We ran DFT-PBE on Hf2CaSrO6 (I-42m) and found that its hole mass (harmonic mean over directions) is 1.082 m_e.

We ran DFT-PBEsol on Ga4P3N (P3m1) (remark: doubtful: it includes the strain energy of another functional's geometry) and found that its formation energy is -0.27 eV/atom.

When the SiGe(10-10) surface (P63mc) (10.2 Å film, hydrogen-capped) is calculated with DFT (r2SCAN), the distance between the film's outermost nuclei other than H is 9.078 Å and the shortest distance between two atoms other than H is 2.351 Å.

When Sb-site Ge (Ge_Sb) in Ag3SbSe3 (R3c) (1 in 4) is calculated with MS2 (remark: doubtful: it includes the strain energy of another functional's geometry), the substitution energy is 0.30 eV.

We ran r2SCAN+rVV10 on a two-dimensional (2D) nanosheet of MoSeTe (Pmn21) (2 layers) (remark: doubtful) and found that its work function is 4.44 eV.

We ran PBE+SOC on a (0001) film of K (about 8 Å thick, with Cs for the outermost K) and found that its work function is 2.07 eV.

We ran DFT-PBEsol on the AlGaNP(11-20) surface (P3m1) (7.0 Å film) and found that its ionization potential is 5.35 eV.

When a two-dimensional (2D) nanosheet of 1T-hafnium disulfide (P-3m1) (1 layer) is calculated with PBE0@PBE, the computed band gap is 2.80 eV. As measured, bulk HfS2 (P-3m1) has a band gap of 1.9 eV.